Computed values

| formula | space group | system | theory | remark | result |
|---|---|---|---|---|---|
| Sn2Se | P63/mmc | - | optPBE-vdW | doubtful | D(E) averaged from about 0.2 eV below to about 0.2 eV above E_F 0.447 states/eV per atom |
| InPd6Gd2 | P-3m1 | under uniaxial strain of +1.5% in the [0001] direction, other dimensions fixed | DFT-PBEsol | doubtful | D(E) averaged from about 0.2 eV below to about 0.2 eV above E_F 0.383 states/eV per atom |
| Al3Au2 | P-3m1 | - | DFT-PBEsol | - | D(E) averaged from about 0.2 eV below to about 0.2 eV above E_F 0.285 states/eV per atom |
| Ni3Co4Pt3 | P3m1 | - | vdW-DF2 | - | D(E) averaged from about 0.2 eV below to about 0.2 eV above E_F 1.374 states/eV per atom; degree of spin polarisation around E_F -71.94 %; largest atomic spin magnetic moment 1.896 μ_B |